Computed values

tetragonal ordered Mg0.5Zn0.5Cu3 (P4/mmm), -1.6% isotropic strain within the (110) plane
functional: PBEsol+D3(BJ)
density of states within about 0.2 eV of the Fermi energy: 0.285 states/eV per atom

η-Cu2In (P63/mmc)
functional: r2SCAN
density of states within about 0.2 eV of the Fermi energy: 0.185 states/eV per atom

orthorhombic Fe2Mn2N (Cmmm), ε_[001] = -0.75%, uniaxial
functional: optB88-vdW
density of states within about 0.2 eV of the Fermi energy: 1.273 states/eV per atom
electron spin polarization in an energy window around E_F: 12.55 %
largest single-site spin moment (m_max): 1.920 μB

Li3Ag3Sn2 (Pmm2), +1% biaxial strain in the (001) plane
functional: PBEsol
density of states within about 0.2 eV of the Fermi energy: 0.250 states/eV per atom
E_strain: 0.884 meV/atom
mean biaxial stress (tension positive): 1.012 GPa